Computed values

Ta1 W1 Zr8 in P$\bar{1}$ was studied in r2SCAN meta-GGA (remark: doubtful: the cell and its end members may not have kept one structure), where its mixing energy relative to Zr$_4$W and Zr$_4$Ta in the I4/m structure equals -8.731 meV/atom.